First-principles data

## adsorbate-free C54-TiSi2(001) with respect to amorphous SiO2 with 4.1 surface OH groups/nm², initial uptake of (cyclopentadienyl)trimethoxohafnium with no inhibitor, partial pressure of the precursor: 10 Pa
transition-state theory on rev-vdW-DF2//r²SCAN+rVV10 (no better than guessing on published processes) results
remark: this method missed its lab check on sticking probabilities; first steps on ideal surfaces, not a film's selectivity; one patch of a glass that a learned potential made; the slab has a lower form; this approach missed its lab check on selectivity; uptake on TiSi2(001) may be too high
decimal log of the ratio of uptake rates on TiSi2(001) and on SiO2 at 150 °C: 0.0
decimal log of the ratio of uptake rates on TiSi2(001) and on SiO2 at 250 °C: 0.3
decimal log of the ratio of uptake rates on TiSi2(001) and on SiO2 at 350 °C: 1.6